First-principles data

When triclinic Ir₄P₅N₃ (space group P1) is calculated with LDA, the formation energy per atom is -0.49 eV per atom.